Fe2AuNi in P2/m / PBE / average of the 12 shortest interatomic distances from the Au site: 2.663 Å
monoclinic Au-In compound AuIn$_2$ in C2/m / PBEsol / average of the 12 shortest interatomic distances from the Au site: 3.071 Å